At the optB88-vdW//rev-vdW-DF2 level, the conversion of adsorbed RuOF$_{4}$ and adsorbed silicon into adsorbed RuOF$_{3}$ and adsorbed SiF on Ru(0001) (remark: this method puts whole depositions too far uphill) shows a reaction energy (each species adsorbed separately) of -1.67 eV.
At the optB88-vdW//rev-vdW-DF2 level, the conversion of adsorbed BH$_{3}$ and adsorbed bromine into adsorbed BH$_{2}$ and adsorbed HBr on Mo(111) (remark: not checked against measurements) shows a reaction energy (each species adsorbed separately) of 2.28 eV.